Relaxed structures from a DFT study of the ligand transfer F* + B(CH3)3 → CH3* + BF(CH3)2, which hands CH3 to the added Zr atom (originally bonded to 6 F) on β-ZrF4(100) with one added ZrF4 unit

They can include metastable forms and reference structures, such as a clean host or a free molecule. Learned potentials proposed many of the starting structures, and made any amorphous part.

A slab (BC3F132H9Zr33), relaxed in r2SCAN+rVV10 with the first 54 atoms held:
178
Lattice="12.5928 0 0 3.1541 12.1914 0 0 0 32.5" pbc="T T F"
F 8.293 0.229 6.013
F 3.203 1.425 6
F 3.574 6.325 6.014
F 11.076 7.521 6
F 10.513 4.226 6.604
F 6.764 6.041 6.618
F 5.794 10.322 6.604
F 14.638 12.137 6.617
F 1.495 4.386 6.896
F 9.369 10.482 6.896
F 5.878 0.895 7.079
F 13.751 6.991 7.079
F 4.005 3.724 7.285
F 11.879 9.819 7.285
Zr 4.113 1.719 7.613
Zr 2.83 5.574 7.57
Zr 11.987 7.815 7.613
Zr 10.704 11.67 7.57
F 10.845 2.102 8.087
F 6.126 8.197 8.088
F 8.74 5.354 8.188
F 4.021 11.45 8.188
F 11.486 5.972 8.32
F 6.767 12.068 8.32
F 4.787 5.819 8.4
F 12.66 11.915 8.4
Zr 11.532 0.152 8.48
Zr 10.416 4.125 8.471
Zr 6.812 6.248 8.48
Zr 5.697 10.221 8.471
F 7.436 0.999 9.049
F 2.662 2.151 9
F 2.717 7.094 9.049
F 10.536 8.247 9.001
F 0.376 1.393 9.327
F 5.309 2.244 9.284
F 8.855 3.015 9.265
F 12.305 3.808 9.312
F 6.688 4.335 9.289
F 8.249 7.488 9.327
F 13.182 8.34 9.285
F 4.135 9.111 9.265
F 7.586 9.904 9.312
F 14.561 10.431 9.289
F 2.225 4.56 9.396
F 10.1 10.656 9.396
F 10.72 0.757 10.428
Zr 7.088 2.545 10.386
Zr 1.327 2.974 10.4
F 10.132 5.055 10.414
F 6.001 6.853 10.428
Zr 2.369 8.641 10.386
Zr 9.201 9.069 10.4
F 5.413 11.15 10.414
F 14.064 7.055 11.431
F 9.71 7.3 11.449
F 11.015 9.43 11.419
F 6.19 0.98 11.455
F 1.843 1.196 11.457
F 8.639 1.625 11.484
F 3.099 3.365 11.49
F 5.617 3.496 11.549
F 8.036 4.029 11.467
F 3.925 7.739 11.509
F 3.321 10.139 11.477
F 8.671 10.735 11.538
F 12.289 2.456 11.566
F 13.414 4.634 11.562
F 7.55 8.556 11.555
F 13.515 9.582 11.567
F 12.23 0.098 12.35
Zr 9.382 5.386 12.331
F 7.489 6.172 12.312
Zr 10.609 1.468 12.364
F 10.301 3.484 12.366
Zr 5.89 7.559 12.371
F 5.584 9.596 12.418
Zr 4.671 11.486 12.351
F 5.085 5.702 12.814
F 11.391 5.683 12.768
F 6.678 11.811 12.771
F 13.005 11.783 12.773
F 10.596 11.335 12.977
Zr 12.153 9.926 13.12
F 4.628 1.795 13.2
Zr 4.302 3.808 13.173
F 2.684 5.183 13.221
Zr 13.391 5.995 13.181
F 12.447 7.894 13.176
Zr 8.697 12.091 13.169
F 2.216 7.449 13.841
F 9.368 6.736 13.936
F 10.451 9.031 13.88
F 1.496 0.61 13.991
F 9.289 1.802 13.967
F 2.612 2.802 13.967
F 6.272 3.632 14.033
F 13.049 4.033 14.047
F 8.664 4.338 14.015
F 4.635 7.948 14.047
F 7.133 7.898 14.036
F 8.358 10.199 14.028
F 6.914 1.218 14.062
F 11.798 1.842 14.085
F 13.986 9.765 14.145
F 3.877 10.404 14.072
Zr 0.975 2.309 15.129
Zr 7.85 2.76 15.145
F 4.191 4.434 15.131
F 12.842 6.276 15.112
Zr 8.888 8.397 15.094
Zr 3.049 8.796 15.116
F 11.878 10.864 15.066
F 4.896 0.217 15.153
F 10.701 7.64 15.887
F 9.627 3.147 16.125
F 3.522 6.92 16.078
F 0.218 0.686 16.247
F 8.273 0.946 16.25
F 2.663 1.434 16.205
F 1.926 3.809 16.234
F 14.024 8.206 16.224
F 7.302 9.181 16.193
F 6.104 2.299 16.285
F 9.704 9.979 16.251
F 7.473 4.364 16.429
F 8.311 6.903 16.404
F 15.051 10.419 16.427
F 12.17 3.071 16.491
F 4.636 9.164 16.482
Zr 4.539 1.191 17.048
Zr 11.184 11.197 16.989
Zr 3.357 5.109 17.05
F 5.421 5.517 17.146
F 12.132 9.404 17.087
Zr 12.378 7.239 17.165
F 6.821 11.486 17.198
F 11.48 5.407 17.313
F 14.075 5.92 17.347
F 6.287 0.023 17.457
F 4.065 3.17 17.474
F 13.085 11.768 17.644
Zr 6.1 9.704 17.878
Zr 15.162 11.815 17.9
Zr 10.715 3.479 17.983
Zr 7.324 5.808 17.972
F 6.265 7.641 18.028
F 4.503 11.21 18.035
F 9.179 4.886 18.221
F 10.622 7.699 18.367
F 11.765 1.523 18.464
F 9.327 2.31 18.608
F 8.047 9.696 18.627
F 13.114 7.692 18.841
F 10.642 10.416 18.817
F 4.373 1.06 18.925
F 3.492 5.347 18.908
F 8.389 7.08 19.251
F 6.7 4.786 19.416
F 11.578 3.971 19.588
F 14.922 10.981 19.562
F 5.583 9.557 19.68
Zr 9.576 8.771 19.814
H 8.823 11.38 20.279
F 11.061 8.553 20.949
H 6.455 0.286 21.335
F 8.343 8.71 21.255
H 10.211 10.854 21.344
C 9.279 11.431 21.275
H 3.413 0.065 21.433
H 6.257 10.594 21.906
C 6.749 11.524 22.223
B 8.251 11.157 22.442
H 6.234 11.835 23.135
H 9.649 9.983 23.751
C 8.756 10.607 23.813
H 7.986 10.082 24.381
H 9.032 11.481 24.422

A slab (BC3F132H9Zr33), relaxed in r2SCAN+rVV10 with the first 54 atoms held:
178
Lattice="12.5928 0 0 3.1541 12.1914 0 0 0 32.5" pbc="T T F"
F 8.293 0.229 6.013
F 3.203 1.425 6
F 3.574 6.325 6.014
F 11.076 7.521 6
F 10.513 4.226 6.604
F 6.764 6.041 6.618
F 5.794 10.322 6.604
F 14.638 12.137 6.617
F 1.495 4.386 6.896
F 9.369 10.482 6.896
F 5.878 0.895 7.079
F 13.751 6.991 7.079
F 4.005 3.724 7.285
F 11.879 9.819 7.285
Zr 4.113 1.719 7.613
Zr 2.83 5.574 7.57
Zr 11.987 7.815 7.613
Zr 10.704 11.67 7.57
F 10.845 2.102 8.087
F 6.126 8.197 8.088
F 8.74 5.354 8.188
F 4.021 11.45 8.188
F 11.486 5.972 8.32
F 6.767 12.068 8.32
F 4.787 5.819 8.4
F 12.66 11.915 8.4
Zr 11.532 0.152 8.48
Zr 10.416 4.125 8.471
Zr 6.812 6.248 8.48
Zr 5.697 10.221 8.471
F 7.436 0.999 9.049
F 2.662 2.151 9
F 2.717 7.094 9.049
F 10.536 8.247 9.001
F 0.376 1.393 9.327
F 5.309 2.244 9.284
F 8.855 3.015 9.265
F 12.305 3.808 9.312
F 6.688 4.335 9.289
F 8.249 7.488 9.327
F 13.182 8.34 9.285
F 4.135 9.111 9.265
F 7.586 9.904 9.312
F 14.561 10.431 9.289
F 2.225 4.56 9.396
F 10.1 10.656 9.396
F 10.72 0.757 10.428
Zr 7.088 2.545 10.386
Zr 1.327 2.974 10.4
F 10.132 5.055 10.414
F 6.001 6.853 10.428
Zr 2.369 8.641 10.386
Zr 9.201 9.069 10.4
F 5.413 11.15 10.414
F 14.06 7.054 11.427
F 11.022 9.423 11.409
F 6.19 0.981 11.457
F 1.844 1.197 11.456
F 8.639 1.626 11.485
F 3.097 3.367 11.495
F 5.617 3.5 11.549
F 8.035 4.031 11.466
F 9.707 7.298 11.451
F 3.925 7.739 11.509
F 3.322 10.14 11.473
F 8.666 10.73 11.542
F 12.289 2.458 11.564
F 13.412 4.637 11.56
F 7.55 8.554 11.555
F 13.521 9.578 11.575
F 12.232 0.101 12.348
Zr 9.381 5.384 12.332
F 7.486 6.171 12.316
Zr 4.672 11.488 12.35
Zr 10.609 1.468 12.364
F 10.3 3.483 12.365
Zr 5.892 7.559 12.371
F 5.584 9.597 12.419
F 5.086 5.703 12.819
F 11.389 5.68 12.778
F 6.678 11.812 12.77
F 13.01 11.781 12.772
F 10.596 11.341 12.944
Zr 12.146 9.929 13.116
F 4.633 1.795 13.194
Zr 4.304 3.807 13.176
F 2.684 5.184 13.225
Zr 13.393 5.996 13.175
F 12.441 7.893 13.182
Zr 8.697 12.091 13.174
F 2.217 7.46 13.826
F 9.357 6.732 13.936
F 10.434 9.038 13.86
F 1.497 0.611 13.993
F 9.288 1.797 13.969
F 2.619 2.797 13.975
F 6.276 3.618 14.037
F 13.053 4.032 14.041
F 8.663 4.332 14.015
F 7.135 7.906 14.041
F 4.638 7.95 14.043
F 8.358 10.21 14.047
F 6.914 1.198 14.085
F 11.799 1.849 14.082
F 3.866 10.406 14.063
F 13.963 9.762 14.168
F 11.842 10.894 15.043
Zr 0.976 2.313 15.13
F 4.195 4.429 15.131
F 12.873 6.271 15.116
Zr 8.893 8.393 15.097
Zr 3.051 8.796 15.107
F 4.874 0.228 15.153
Zr 7.854 2.753 15.154
F 10.731 7.624 15.833
F 9.635 3.153 16.126
F 3.535 6.907 16.06
F 0.196 0.695 16.23
F 2.65 1.426 16.229
F 1.925 3.819 16.229
F 14.065 8.189 16.246
F 7.313 9.174 16.216
F 8.284 0.956 16.271
F 6.108 2.297 16.3
F 9.713 9.951 16.266
F 7.483 4.362 16.434
F 8.334 6.907 16.423
F 15.057 10.421 16.422
F 12.175 3.09 16.493
F 4.639 9.164 16.465
F 12.176 9.412 17.006
Zr 11.19 11.191 16.988
Zr 4.539 1.189 17.058
Zr 3.356 5.111 17.05
F 5.426 5.497 17.136
Zr 12.382 7.253 17.14
F 6.855 11.467 17.229
F 11.464 5.439 17.321
F 6.29 0.003 17.448
F 14.075 5.928 17.371
F 4.056 3.172 17.474
F 13.089 11.763 17.651
Zr 6.08 9.698 17.876
Zr 15.165 11.822 17.89
Zr 10.718 3.496 17.986
Zr 7.315 5.806 17.971
F 6.241 7.628 18.013
F 4.516 11.24 17.998
F 9.177 4.904 18.237
F 10.6 7.823 18.27
F 11.763 1.528 18.456
F 9.334 2.332 18.617
F 7.965 9.622 18.744
F 13.052 7.709 18.848
F 10.697 10.363 18.793
F 4.387 1.069 18.932
F 3.512 5.369 18.905
F 8.34 7.091 19.285
F 6.688 4.81 19.431
F 11.611 3.973 19.577
F 5.438 9.511 19.642
F 14.954 10.974 19.551
Zr 9.601 8.728 19.831
H 7.213 8.575 20.921
F 10.613 7.647 20.991
F 9.537 10.192 21.053
H 6.435 10.943 21.706
H 8.364 7.568 21.916
C 7.592 8.347 21.927
H 6.724 7.845 22.374
C 7.061 10.927 22.6
H 7.691 11.82 22.608
B 7.918 9.632 22.793
H 6.396 11.036 23.466
H 9.822 8.915 23.709
C 8.941 9.506 23.971
H 9.263 10.46 24.389
H 8.447 8.954 24.782

A slab (BC3F132H9Zr33), relaxed in r2SCAN+rVV10 with the first 54 atoms held:
178
Lattice="12.5928 0 0 3.1541 12.1914 0 0 0 32.5" pbc="T T F"
F 8.293 0.229 6.013
F 3.203 1.425 6
F 3.574 6.325 6.014
F 11.076 7.521 6
F 10.513 4.226 6.604
F 6.764 6.041 6.618
F 5.794 10.322 6.604
F 14.638 12.137 6.617
F 1.495 4.386 6.896
F 9.369 10.482 6.896
F 5.878 0.895 7.079
F 13.751 6.991 7.079
F 4.005 3.724 7.285
F 11.879 9.819 7.285
Zr 4.113 1.719 7.613
Zr 2.83 5.574 7.57
Zr 11.987 7.815 7.613
Zr 10.704 11.67 7.57
F 10.845 2.102 8.087
F 6.126 8.197 8.088
F 8.74 5.354 8.188
F 4.021 11.45 8.188
F 11.486 5.972 8.32
F 6.767 12.068 8.32
F 4.787 5.819 8.4
F 12.66 11.915 8.4
Zr 11.532 0.152 8.48
Zr 10.416 4.125 8.471
Zr 6.812 6.248 8.48
Zr 5.697 10.221 8.471
F 7.436 0.999 9.049
F 2.662 2.151 9
F 2.717 7.094 9.049
F 10.536 8.247 9.001
F 0.376 1.393 9.327
F 5.309 2.244 9.284
F 8.855 3.015 9.265
F 12.305 3.808 9.312
F 6.688 4.335 9.289
F 8.249 7.488 9.327
F 13.182 8.34 9.285
F 4.135 9.111 9.265
F 7.586 9.904 9.312
F 14.561 10.431 9.289
F 2.225 4.56 9.396
F 10.1 10.656 9.396
F 10.72 0.757 10.428
Zr 7.088 2.545 10.386
Zr 1.327 2.974 10.4
F 10.132 5.055 10.414
F 6.001 6.853 10.428
Zr 2.369 8.641 10.386
Zr 9.201 9.069 10.4
F 5.413 11.15 10.414
F 14.055 7.054 11.425
F 11.028 9.433 11.402
F 6.189 0.982 11.455
F 1.844 1.197 11.456
F 8.64 1.622 11.485
F 3.099 3.368 11.491
F 8.04 4.024 11.466
F 9.71 7.303 11.457
F 3.923 7.736 11.509
F 7.547 8.557 11.55
F 3.324 10.138 11.474
F 8.674 10.731 11.542
F 12.289 2.456 11.566
F 5.621 3.5 11.554
F 13.412 4.636 11.557
F 13.521 9.577 11.578
F 12.232 0.098 12.345
Zr 9.381 5.383 12.333
F 7.489 6.168 12.296
Zr 10.609 1.466 12.366
F 10.302 3.482 12.37
Zr 5.89 7.559 12.369
F 5.584 9.598 12.421
Zr 4.673 11.487 12.35
F 5.09 5.703 12.823
F 11.388 5.683 12.776
F 6.681 11.815 12.765
F 13.01 11.78 12.781
F 10.601 11.348 12.96
Zr 12.143 9.926 13.118
F 4.63 1.797 13.196
Zr 4.303 3.809 13.176
F 2.686 5.186 13.219
Zr 13.394 5.995 13.172
F 12.438 7.893 13.189
Zr 8.698 12.094 13.172
F 2.217 7.463 13.822
F 10.411 9.036 13.824
F 1.498 0.608 13.992
F 9.287 1.796 13.972
F 2.613 2.801 13.966
F 13.048 4.026 14.035
F 8.655 4.326 14.01
F 9.35 6.717 13.95
F 7.143 7.884 14.021
F 4.639 7.954 14.047
F 8.354 10.217 14.038
F 6.914 1.215 14.077
F 11.799 1.834 14.088
F 6.268 3.624 14.052
F 3.865 10.406 14.067
F 13.963 9.765 14.162
Zr 0.977 2.31 15.129
F 4.186 4.428 15.133
F 12.886 6.261 15.112
Zr 8.888 8.401 15.088
Zr 3.046 8.798 15.108
F 11.836 10.862 15.07
F 4.891 0.232 15.156
Zr 7.854 2.755 15.156
F 10.757 7.651 15.792
F 9.635 3.153 16.118
F 3.521 6.902 16.057
F 7.247 9.187 16.117
F 2.668 1.438 16.209
F 1.919 3.816 16.231
F 14.043 8.201 16.238
F 0.232 0.688 16.254
F 8.277 0.937 16.266
F 6.124 2.302 16.32
F 9.707 9.949 16.264
F 7.501 4.383 16.436
F 15.038 10.432 16.419
F 12.171 3.069 16.487
F 8.353 6.958 16.472
F 4.608 9.151 16.488
Zr 11.184 11.186 17.009
Zr 4.542 1.194 17.056
Zr 3.353 5.11 17.051
F 5.432 5.485 17.14
Zr 12.373 7.235 17.129
F 12.152 9.41 17.074
F 6.828 11.487 17.215
F 11.467 5.407 17.254
F 14.075 5.924 17.37
F 9.435 12.175 17.45
F 4.055 3.172 17.479
F 13.076 11.761 17.662
Zr 6.107 9.694 17.85
Zr 15.161 11.817 17.898
Zr 10.717 3.507 17.975
Zr 7.314 5.809 17.982
F 6.238 7.618 18.002
F 4.496 11.193 18.037
F 9.194 4.96 18.242
F 10.579 7.706 18.224
F 11.723 1.526 18.449
F 8.062 9.547 18.482
F 9.3 2.386 18.602
F 13.029 7.679 18.845
F 4.397 1.067 18.93
F 3.516 5.377 18.904
F 10.657 10.329 18.851
F 6.706 4.779 19.423
F 8.286 7.111 19.41
F 11.624 3.992 19.555
F 14.918 10.983 19.561
F 5.673 9.567 19.677
H 6.896 0.648 19.842
Zr 9.584 8.709 19.762
H 8.533 0.145 20.38
C 7.606 0.644 20.675
H 7.849 1.703 20.832
F 10.669 7.825 21.016
F 8.828 9.901 21.029
H 4.991 1.19 21.625
B 6.931 0.101 21.99
C 5.533 0.666 22.414
H 11.53 10.628 22.425
H 8.043 12.082 22.836
C 10.875 11.332 22.944
H 5.693 1.385 23.228
H 11.549 11.964 23.541
H 10.253 10.785 23.654

A slab (CF131H3Zr33), relaxed in r2SCAN+rVV10 with the first 54 atoms held:
168
Lattice="12.5928 0 0 3.1541 12.1914 0 0 0 32.5" pbc="T T F"
F 8.293 0.229 6.013
F 3.203 1.425 6
F 3.574 6.325 6.014
F 11.076 7.521 6
F 10.513 4.226 6.604
F 6.764 6.041 6.618
F 5.794 10.322 6.604
F 14.638 12.137 6.618
F 1.495 4.386 6.896
F 9.369 10.482 6.896
F 5.878 0.895 7.079
F 13.751 6.991 7.079
F 4.005 3.724 7.285
F 11.879 9.819 7.285
Zr 4.113 1.719 7.613
Zr 2.83 5.574 7.57
Zr 11.987 7.815 7.613
Zr 10.704 11.67 7.57
F 10.845 2.102 8.087
F 6.126 8.197 8.088
F 8.74 5.354 8.188
F 4.021 11.45 8.188
F 11.486 5.972 8.32
F 6.767 12.068 8.32
F 4.787 5.819 8.4
F 12.66 11.915 8.4
Zr 11.532 0.152 8.48
Zr 10.416 4.125 8.471
Zr 6.812 6.248 8.48
Zr 5.697 10.221 8.471
F 7.436 0.999 9.049
F 2.662 2.151 9
F 2.717 7.094 9.049
F 10.536 8.247 9.001
F 0.376 1.393 9.327
F 5.309 2.244 9.284
F 8.855 3.015 9.265
F 12.305 3.808 9.312
F 6.688 4.335 9.289
F 8.249 7.488 9.327
F 13.182 8.34 9.285
F 4.135 9.111 9.265
F 7.586 9.904 9.312
F 14.561 10.431 9.289
F 2.225 4.56 9.396
F 10.1 10.656 9.396
F 10.72 0.757 10.428
Zr 7.088 2.545 10.386
Zr 1.327 2.974 10.4
F 10.132 5.055 10.414
F 6.001 6.853 10.428
Zr 2.369 8.641 10.386
Zr 9.201 9.069 10.4
F 5.413 11.15 10.414
F 14.06 7.05 11.421
F 11.017 9.421 11.414
F 6.187 0.985 11.46
F 1.847 1.198 11.455
F 8.639 1.624 11.485
F 3.101 3.369 11.489
F 5.618 3.498 11.55
F 8.037 4.028 11.466
F 9.707 7.298 11.454
F 3.925 7.738 11.508
F 3.323 10.14 11.474
F 8.664 10.733 11.538
F 12.29 2.457 11.566
F 13.414 4.634 11.562
F 7.55 8.554 11.554
F 13.519 9.579 11.573
F 12.232 0.101 12.345
Zr 9.382 5.383 12.334
F 7.488 6.169 12.31
Zr 4.673 11.49 12.349
Zr 10.609 1.467 12.365
F 10.301 3.482 12.365
Zr 5.893 7.559 12.37
F 5.586 9.598 12.418
F 5.088 5.701 12.822
F 11.389 5.681 12.776
F 6.679 11.812 12.775
F 13.01 11.782 12.772
F 10.596 11.339 12.94
Zr 12.145 9.93 13.118
F 4.631 1.794 13.209
Zr 4.303 3.805 13.173
F 2.686 5.187 13.228
Zr 13.394 5.998 13.173
F 12.441 7.893 13.169
Zr 8.699 12.089 13.176
F 2.218 7.468 13.81
F 9.359 6.73 13.946
F 10.449 9.034 13.884
F 1.494 0.609 13.993
F 9.287 1.797 13.97
F 2.603 2.8 13.953
F 6.28 3.618 14.037
F 13.046 4.041 14.049
F 8.664 4.332 14.016
F 7.137 7.893 14.037
F 4.642 7.954 14.04
F 8.368 10.201 14.035
F 6.917 1.198 14.085
F 11.799 1.843 14.086
F 3.864 10.409 14.059
F 13.958 9.765 14.165
F 11.834 10.906 15.043
Zr 0.975 2.315 15.129
F 4.193 4.405 15.131
F 12.872 6.291 15.112
Zr 8.889 8.393 15.103
Zr 3.051 8.799 15.097
F 4.89 0.211 15.162
Zr 7.854 2.754 15.158
F 10.709 7.621 15.873
F 3.533 6.891 16.037
F 9.64 3.154 16.121
F 2.671 1.432 16.205
F 1.929 3.81 16.227
F 14.078 8.195 16.237
F 7.278 9.191 16.176
F 0.228 0.696 16.254
F 8.279 0.958 16.279
F 6.106 2.3 16.301
F 9.698 9.949 16.279
F 7.5 4.365 16.442
F 15.043 10.439 16.409
F 12.173 3.084 16.492
F 8.321 6.939 16.462
F 4.612 9.16 16.468
Zr 3.363 5.105 17.043
F 12.17 9.41 16.989
Zr 11.186 11.188 16.99
Zr 4.542 1.187 17.061
F 5.433 5.479 17.111
Zr 12.411 7.251 17.144
F 6.831 11.476 17.238
F 11.49 5.428 17.307
F 14.083 5.911 17.361
F 6.288 0 17.46
F 4.054 3.166 17.489
F 13.075 11.76 17.658
Zr 6.072 9.691 17.864
Zr 15.151 11.822 17.89
Zr 10.711 3.519 17.981
Zr 7.296 5.807 17.984
F 6.192 7.621 17.981
F 4.491 11.199 18.024
F 9.19 4.972 18.239
F 10.725 7.756 18.341
F 11.713 1.529 18.44
F 9.297 2.396 18.622
F 7.998 9.583 18.63
F 13.176 7.756 18.804
F 10.711 10.361 18.806
F 4.399 1.064 18.937
F 3.534 5.394 18.893
F 6.678 4.745 19.399
F 8.21 7.118 19.368
F 11.625 3.97 19.568
F 14.929 11.006 19.566
F 5.581 9.544 19.679
Zr 9.557 8.712 19.777
H 8.867 11.262 20.786
F 10.263 7.631 21.145
C 9.238 10.333 21.226
H 10.138 10.552 21.808
H 8.483 9.953 21.93

A slab (BC3F132H9Zr33), relaxed in r2SCAN+rVV10 with the first 54 atoms held:
178
Lattice="12.5928 0 0 3.1541 12.1914 0 0 0 32.5" pbc="T T F"
F 8.293 0.229 6.013
F 3.203 1.425 6
F 3.574 6.325 6.014
F 11.076 7.521 6
F 10.513 4.226 6.604
F 6.764 6.041 6.618
F 5.794 10.322 6.604
F 14.638 12.137 6.617
F 1.495 4.386 6.896
F 9.369 10.482 6.896
F 5.878 0.895 7.079
F 13.751 6.991 7.079
F 4.005 3.724 7.285
F 11.879 9.819 7.285
Zr 4.113 1.719 7.613
Zr 2.83 5.574 7.57
Zr 11.987 7.815 7.613
Zr 10.704 11.67 7.57
F 10.845 2.102 8.087
F 6.126 8.197 8.088
F 8.74 5.354 8.188
F 4.021 11.45 8.188
F 11.486 5.972 8.32
F 6.767 12.068 8.32
F 4.787 5.819 8.4
F 12.66 11.915 8.4
Zr 11.532 0.152 8.48
Zr 10.416 4.125 8.471
Zr 6.812 6.248 8.48
Zr 5.697 10.221 8.471
F 7.436 0.999 9.049
F 2.662 2.151 9
F 2.717 7.094 9.049
F 10.536 8.247 9.001
F 0.376 1.393 9.327
F 5.309 2.244 9.284
F 8.855 3.015 9.265
F 12.305 3.808 9.312
F 6.688 4.335 9.289
F 8.249 7.488 9.327
F 13.182 8.34 9.285
F 4.135 9.111 9.265
F 7.586 9.904 9.312
F 14.561 10.431 9.289
F 2.225 4.56 9.396
F 10.1 10.656 9.396
F 10.72 0.757 10.428
Zr 7.088 2.545 10.386
Zr 1.327 2.974 10.4
F 10.132 5.055 10.414
F 6.001 6.853 10.428
Zr 2.369 8.641 10.386
Zr 9.201 9.069 10.4
F 5.413 11.15 10.414
F 14.064 7.055 11.431
F 9.71 7.3 11.45
F 11.015 9.431 11.419
F 6.189 0.98 11.455
F 1.843 1.196 11.457
F 8.639 1.625 11.484
F 3.1 3.365 11.489
F 5.617 3.496 11.549
F 8.036 4.029 11.467
F 3.925 7.739 11.509
F 3.321 10.139 11.477
F 8.672 10.735 11.538
F 12.289 2.456 11.566
F 13.414 4.634 11.562
F 7.551 8.556 11.555
F 13.515 9.582 11.566
Zr 9.382 5.386 12.33
F 7.489 6.172 12.311
F 12.23 0.097 12.35
Zr 10.609 1.468 12.364
F 10.301 3.484 12.365
Zr 5.89 7.559 12.371
F 5.584 9.596 12.418
Zr 4.671 11.486 12.352
F 5.085 5.702 12.813
F 11.39 5.683 12.768
F 6.679 11.81 12.771
F 13.005 11.783 12.773
F 10.596 11.335 12.98
Zr 12.154 9.926 13.12
F 4.628 1.795 13.202
Zr 4.301 3.808 13.173
F 2.684 5.183 13.219
Zr 13.391 5.995 13.181
F 12.447 7.894 13.176
Zr 8.697 12.091 13.169
F 2.215 7.449 13.842
F 9.368 6.736 13.936
F 10.452 9.031 13.88
F 1.496 0.61 13.991
F 9.29 1.802 13.967
F 2.611 2.803 13.965
F 6.271 3.633 14.034
F 13.049 4.034 14.047
F 8.663 4.338 14.015
F 4.634 7.948 14.046
F 7.133 7.896 14.037
F 8.357 10.197 14.026
F 6.915 1.221 14.059
F 11.799 1.842 14.085
F 13.988 9.765 14.144
F 3.878 10.404 14.072
Zr 0.976 2.309 15.129
Zr 7.849 2.76 15.144
F 4.19 4.435 15.131
F 12.84 6.276 15.112
Zr 8.888 8.397 15.094
Zr 3.049 8.796 15.116
F 11.88 10.861 15.068
F 4.901 0.214 15.153
F 10.701 7.642 15.888
F 9.627 3.147 16.124
F 3.521 6.921 16.078
F 0.221 0.686 16.247
F 8.272 0.944 16.248
F 2.667 1.434 16.201
F 1.925 3.807 16.235
F 14.023 8.207 16.224
F 7.302 9.181 16.192
F 9.704 9.981 16.25
F 6.105 2.299 16.284
F 7.473 4.364 16.429
F 8.312 6.904 16.405
F 15.051 10.419 16.427
F 12.169 3.071 16.49
F 4.636 9.164 16.482
Zr 4.54 1.191 17.048
Zr 11.184 11.197 16.99
Zr 3.357 5.109 17.05
F 5.421 5.517 17.146
F 12.13 9.404 17.091
Zr 12.378 7.238 17.165
F 6.823 11.486 17.199
F 11.48 5.407 17.311
F 14.075 5.92 17.346
F 6.288 0.025 17.46
F 4.066 3.17 17.473
F 13.085 11.767 17.644
Zr 6.1 9.704 17.877
Zr 15.163 11.815 17.9
Zr 10.715 3.479 17.982
Zr 7.324 5.807 17.972
F 6.267 7.64 18.027
F 4.504 11.211 18.034
F 9.18 4.886 18.221
F 10.622 7.695 18.369
F 11.766 1.523 18.464
F 9.328 2.309 18.606
F 8.047 9.694 18.626
F 13.114 7.689 18.841
F 10.638 10.416 18.817
F 4.369 1.062 18.925
F 3.492 5.347 18.908
F 8.388 7.078 19.255
F 6.7 4.782 19.414
F 11.579 3.972 19.586
F 14.927 10.982 19.563
F 5.58 9.553 19.678
Zr 9.575 8.77 19.811
H 8.817 11.399 20.272
F 11.061 8.569 20.949
H 6.428 0.318 21.329
F 8.345 8.721 21.255
H 10.202 10.891 21.346
C 9.266 11.459 21.27
H 3.385 0.053 21.404
H 6.249 10.584 21.896
C 6.728 11.524 22.204
B 8.234 11.179 22.432
H 6.205 11.839 23.11
H 9.63 10.015 23.75
C 8.74 10.644 23.809
H 7.97 10.129 24.388
H 9.024 11.524 24.404
